Computed values

Within PBEsol, with the gap widened to HSE06's, Mg₂P₄SiSn in I-4 is found to have an electronic dielectric constant with a scissor shift to the HSE06 band gap of 8.0 and a static relative permittivity ε_r with the bandgap opened to match HSE06 of 10.6.
diamond cubic Si in Fd-3m was studied in PBEsol, with the gap widened to HSE06's, where its electronic dielectric constant with a scissor shift to the HSE06 band gap equals 11.6 and its static relative permittivity ε_r with the bandgap opened to match HSE06 equals 11.6.